DFT results

Crystal  System  Functional  Remark  ΔEB(In 1s, initial state) with respect to the pristine-film In average [eV]  Defect-induced initial-state shift in the In 1s binding energy of the same atom [eV]
melt-quenched amorphous InGaZnO4 (quench rate 3 K/ps)  In atom (bonded to 6 O; 3.33 Å from the defect) at an O vacancy holding one H (charge +1; as H on metal; the missing O was bonded to 3 Ga; nearest metals Ga at 1.6 Å, Ga at 2.1 Å, Ga at 2.7 Å, Ga at 2.8 Å and In at 3.3 Å)  r²SCAN  not checked against measurements; a learned potential made the glass; includes a lasting rearrangement of the glass; without the cell's charged background, about 0.2 eV higher per unit of positive charge; with the core hole its sign may differ  -0.10  0.15